V interstitial in a-SiO2, Fermi energy at midgap
functional: r²SCAN
remark: not checked against measurements; a learned potential made the glass
minimum-energy charge state q: 1 e